Simulation summary

Calculations on a regular As-As bond with added H and F near the interface of Al2O3 on As-terminated In0.5Ga0.5As(001) (interface 1 (Al2O3 on the upper As-terminated In0.5Ga0.5As(001) face), 1.2 Å into the In0.5Ga0.5As) with HSE06 hybrid DFT (remark: one site in one model; one charge is only metastable; includes a wider rearrangement of the stack; this method missed its lab check) yield a transition level above valence band of In0.5Ga0.5As (+1/0) of -0.27 eV and a transition level above valence band of In0.5Ga0.5As (0/-2) of 1.19 eV.